Computed values

Formula	Case	Method	Remark	Result
gas-phase abstraction from SiH3N(CH3)2 by CF3 to form SiH2N(CH3)2 and CHF3	-	ωB97M-V//ωB97X-D3(BJ)	-	H(products) − H(reactants) at 298 K -70.3 kJ mol⁻¹; reaction Gibbs energy Δ_rG at 100 °C and 1 bar -68.7 kJ mol⁻¹; reaction Gibbs energy Δ_rG at 200 °C and 1 bar -68.3 kJ mol⁻¹; reaction Gibbs energy Δ_rG at 300 °C and 1 bar -67.9 kJ mol⁻¹; reaction Gibbs energy Δ_rG at 400 °C and 1 bar -67.4 kJ mol⁻¹
gas-phase ligand exchange In(CH3)3 + Si(CH3)3(N(CH3)2) → In(N(CH3)2)(CH3)2 + Si(CH3)4	-	ωB97M-V//ωB97X-D3(BJ)	not checked against measurements	H(products) − H(reactants) at 298 K 13.5 kJ mol⁻¹; reaction Gibbs energy Δ_rG at 100 °C and 1 bar 26.4 kJ mol⁻¹; reaction Gibbs energy Δ_rG at 200 °C and 1 bar 29.3 kJ mol⁻¹; reaction Gibbs energy Δ_rG at 300 °C and 1 bar 32.0 kJ mol⁻¹; reaction Gibbs energy Δ_rG at 400 °C and 1 bar 34.7 kJ mol⁻¹
the gas-phase abstraction SiCl(CH3)3 + Cl → SiCl(CH2)(CH3)2 + HCl	-	PW6B95-D3(BJ)//ωB97X-D3(BJ)	-	H(products) − H(reactants) at 298 K -5.2 kJ mol⁻¹
gas-phase reaction of RhCl(CO)2 with GeH4 giving the oxidative-addition product RhH(GeH3)Cl(CO)2	-	PW6B95-D3(BJ)//ωB97X-D3(BJ)	the same calculation in ωB97M-V missed its lab check on transition metals' reaction enthalpies	H(products) − H(reactants) at 298 K -69.2 kJ mol⁻¹
gas-phase reaction Si(CH3)3(N(CH3)2) + PH3 → CH3Si(CH3)2PH2 + HN(CH3)2	-	PBE0-D3(BJ)//ωB97X-D3(BJ)	-	H(products) − H(reactants) at 298 K 26.1 kJ mol⁻¹
gas-phase oxidative addition RhCp(CO) + HF → RhHCpF(CO)	-	PBE0-D3(BJ)//ωB97X-D3(BJ)	the same calculation in ωB97M-V missed its lab check on transition metals' reaction enthalpies	H(products) − H(reactants) at 298 K -61.9 kJ mol⁻¹
gas-phase protolysis Mo((CH3)3CN)2(N(CH3)2)2 + HCOOH → Mo((CH3)3CN)2(N(CH3)2)(HCOO) + HN(CH3)2	-	PW6B95-D3(BJ)//ωB97X-D3(BJ)	the same calculation in ωB97M-V missed its lab check on transition metals' reaction enthalpies	H(products) − H(reactants) at 298 K -45.7 kJ mol⁻¹
gas-phase formation of RuH3(O)F and HF from RuH2(O)F2 and H2 by protonolysis	-	CCSD(T)//ωB97X-D3(BJ)	the same calculation in ωB97M-V missed its lab check on transition metals' reaction enthalpies; a species has a lower, rearranged form	H(products) − H(reactants) at 298 K -47.8 kJ mol⁻¹
the gas-phase addition Mo((CH3)3CN)2(N(CH3)2)2 + CH3OH → Mo((CH3)3CNH)((CH3)3CN)(N(CH3)2)2(CH3O)	-	r2SCAN-D4//ωB97X-D3(BJ)	not checked against measurements	H(products) − H(reactants) at 298 K -36.2 kJ mol⁻¹
gas-phase reaction Si(CH3)2(N(CH3)2)2 + Si(NH2)(OSiH3)3 → Si(CH3)2(NH2)(N(CH3)2) + Si(OSiH3)3(N(CH3)2)	second reactant: a molecular model of an amino group on oxide; surface modeled: silicon oxynitride	PW6B95-D3(BJ)//ωB97X-D3(BJ)	not checked against measurements	H(products) − H(reactants) at 298 K -0.8 kJ mol⁻¹
gas-phase ligand exchange Ru(CH3)Cp(CO)2 + SiH3N(CH3)2 → Ru(N(CH3)2)Cp(CO)2 + SiH3CH3	-	PBE0-D3(BJ)//ωB97X-D3(BJ)	not checked against measurements	H(products) − H(reactants) at 298 K 62.1 kJ mol⁻¹
HfH3I + AlH3 → HfH4 + AlH2I (gas-phase ligand exchange)	-	CCSD(T)//ωB97X-D3(BJ)	not checked against measurements	H(products) − H(reactants) at 298 K 57.7 kJ mol⁻¹
gas-phase protolysis Pt(MeCp)(CH3)F2 + HF → Pt(MeCp)F3 + CH4	-	ωB97M-V//ωB97X-D3(BJ)	this method missed its lab check on transition metals' reaction enthalpies	H(products) − H(reactants) at 298 K 56.0 kJ mol⁻¹; reaction Gibbs energy Δ_rG at 100 °C and 1 bar 56.8 kJ mol⁻¹; reaction Gibbs energy Δ_rG at 200 °C and 1 bar 57.2 kJ mol⁻¹; reaction Gibbs energy Δ_rG at 300 °C and 1 bar 57.8 kJ mol⁻¹; reaction Gibbs energy Δ_rG at 400 °C and 1 bar 58.6 kJ mol⁻¹
gas-phase reaction Hf(MeCp)2(CH3)2 + SiH(NH2)3 → HfH(MeCp)2(CH3) + Si(CH3)(NH2)3	second reactant: a molecular model of a hydride on nitride; surface modeled: silicon nitride	r2SCAN-D4//ωB97X-D3(BJ)	not checked against measurements	H(products) − H(reactants) at 298 K -20.3 kJ mol⁻¹
gas-phase formation of SiHBrCl2 and H2 from SiH2Cl2 and HBr by protonolysis	-	r2SCAN-D4//ωB97X-D3(BJ)	-	H(products) − H(reactants) at 298 K -80.9 kJ mol⁻¹
silylation channel of the gas-phase RuCl4 + SiHCl3 reaction leading to Ru(SiCl3)Cl3 + HCl	-	PBE0-D3(BJ)//ωB97X-D3(BJ)	not checked against measurements; a ground state's spin is unsure	H(products) − H(reactants) at 298 K -52.5 kJ mol⁻¹